DFT results

r²SCAN+rVV10 predicts that C3H4BrCdN3S in P21/c has an electrons per atom (filled shells, Cd 4d) of 10, a band centre from the valence band top (filled shells, Cd 4d) of -7.33 eV, an electrons per atom (filled shells, C 2p) of 2.6, a band centre from the valence band top (filled shells, C 2p) of -5.80 eV, an electrons per atom (filled shells, N 2p) of 3.3 and a band centre from the valence band top (filled shells, N 2p) of -5.27 eV.

DFT (r2SCAN) gives InTa3C in Cmcm an electrons per atom (filled shells, Ta 5d) of 3.9, a band centre from the Fermi level (filled shells, Ta 5d) of -2.87 eV, an electrons per atom (filled shells, In 5s) of 1.1, a band centre from the Fermi level (filled shells, In 5s) of -7.01 eV, an electrons per atom (filled shells, In 5p) of 2.4 and a band centre from the Fermi level (filled shells, In 5p) of -3.49 eV.

DFT (r2SCAN) gives Ga2Nb3ZrC2 in P3m1 an electrons per atom (filled shells, Ga 4p) of 2.1, a band centre from the Fermi level (filled shells, Ga 4p) of -2.76 eV, an electrons per atom (filled shells, C 2p) of 3.1 and a band centre from the Fermi level (filled shells, C 2p) of -4.40 eV.

DFT (r2SCAN) predicts that Au5Cu2La5 in C2/m has an electrons per atom (filled shells, La 5d) of 2.2, a band centre from the Fermi level (filled shells, La 5d) of -2.39 eV, an electrons per atom (filled shells, La 4f) of 0.2, a band centre from the Fermi level (filled shells, La 4f) of -2.26 eV, an electrons per atom (filled shells, Cu 3d) of 9.7 and a band centre from the Fermi level (filled shells, Cu 3d) of -3.07 eV.

DFT (r2SCAN) predicts that In3Y10Te3 in P-62m has an electrons per atom (filled shells, Y 4d) of 2.1, a band centre from the Fermi level (filled shells, Y 4d) of -1.74 eV, an electrons per atom (filled shells, In 5s) of 1.2, a band centre from the Fermi level (filled shells, In 5s) of -5.65 eV, an electrons per atom (filled shells, In 5p) of 2.7 and a band centre from the Fermi level (filled shells, In 5p) of -1.47 eV.

r²SCAN+rVV10 predicts that K2MnZr2Te6 in C2/m has an electrons per atom (filled shells, K 3p) of 6.0, a band centre from the valence band top (filled shells, K 3p) of -14.43 eV, an electrons per atom (filled shells, Mn 3d) of 5.4, a band centre from the valence band top (filled shells, Mn 3d) of -3.21 eV, an electrons per atom (filled shells, Zr 4d) of 2.7 and an electrons per atom (filled shells, Te 5s) of 1.8.

r²SCAN+rVV10 predicts that Ba2HgBr6 in P21/c has an electrons per atom (filled shells, Ba 5p) of 6.0, a band centre from the valence band top (filled shells, Ba 5p) of -11.56 eV, an electrons per atom (filled shells, Hg 5d) of 10, a band centre from the valence band top (filled shells, Hg 5d) of -5.66 eV, an electrons per atom (filled shells, Br 4p) of 5.7 and a band centre from the valence band top (filled shells, Br 4p) of -1.49 eV.

DFT (r2SCAN) predicts that TmFe4Si2 in Pnnm has an electrons per atom (filled shells, Tm 5d) of 2.5, a band centre from the Fermi level (filled shells, Tm 5d) of -2.84 eV, an electrons per atom (filled shells, Fe 3d) of 6.8, a band centre from the Fermi level (filled shells, Fe 3d) of -2.47 eV, an electrons per atom (filled shells, Si 3p) of 3.2 and a band centre from the Fermi level (filled shells, Si 3p) of -3.66 eV.

DFT (r2SCAN) gives Pd5B in P21/c an electrons per atom (filled shells, Pd 4d) of 9.3, a band centre from the Fermi level (filled shells, Pd 4d) of -2.66 eV, an electrons per atom (filled shells, B 2p) of 2.2 and a band centre from the Fermi level (filled shells, B 2p) of -5.05 eV.

DFT (r2SCAN) predicts that Sr2NiSbN in P4/mmm has an electrons per atom (filled shells, N 2p) of 4.5 and a band centre from the Fermi level (filled shells, N 2p) of -3.85 eV.

r²SCAN+rVV10 gives KBaYBr6 in P-31c an electrons per atom (filled shells, K 3p) of 6.0, a band centre from the valence band top (filled shells, K 3p) of -11.79 eV, an electrons per atom (filled shells, Ba 5p) of 6.0, a band centre from the valence band top (filled shells, Ba 5p) of -11.13 eV, an electrons per atom (filled shells, Y 4d) of 1.7 and an electrons per atom (filled shells, Br 4p) of 5.6.

DFT (r2SCAN) predicts that Ga3Pt4ZrLa2 in P-4m2 has an electrons per atom (filled shells, La 5d) of 2.0, a band centre from the Fermi level (filled shells, La 5d) of -2.64 eV, an electrons per atom (filled shells, La 4f) of 0.2, a band centre from the Fermi level (filled shells, La 4f) of -2.17 eV, an electrons per atom (filled shells, Zr 4d) of 2.9 and a band centre from the Fermi level (filled shells, Zr 4d) of -2.63 eV.

DFT (r2SCAN) predicts that IrPdTe3 in Cmc21 has an electrons per atom (filled shells, Te 5p) of 4.0 and a band centre from the Fermi level (filled shells, Te 5p) of -4.33 eV.

DFT (r2SCAN) gives CrWSi2 in P4mm an electrons per atom (filled shells, W 5d) of 5.2, a band centre from the Fermi level (filled shells, W 5d) of -3.10 eV, an electrons per atom (filled shells, Cr 3d) of 5.4, a band centre from the Fermi level (filled shells, Cr 3d) of -2.22 eV, an electrons per atom (filled shells, Si 3p) of 2.7 and a band centre from the Fermi level (filled shells, Si 3p) of -4.82 eV.

DFT (r2SCAN) gives ZnFe2V in Fm-3m an electrons per atom (filled shells, V 3d) of 4.0, a band centre from the Fermi level (filled shells, V 3d) of -2.31 eV, an electrons per atom (filled shells, Fe 3d) of 6.7, a band centre from the Fermi level (filled shells, Fe 3d) of -3.02 eV, an electrons per atom (filled shells, Zn 3d) of 9.9 and a band centre from the Fermi level (filled shells, Zn 3d) of -7.48 eV.

r²SCAN+rVV10 gives C8H8Cl2CuN4O8 in C2/c an electrons per atom (filled shells, Cu 3d) of 9.3, a band centre from the valence band top (filled shells, Cu 3d) of -2.06 eV, an electrons per atom (filled shells, C 2p) of 2.6, a band centre from the valence band top (filled shells, C 2p) of -5.37 eV, an electrons per atom (filled shells, O 2p) of 4.7 and a band centre from the valence band top (filled shells, O 2p) of -3.26 eV.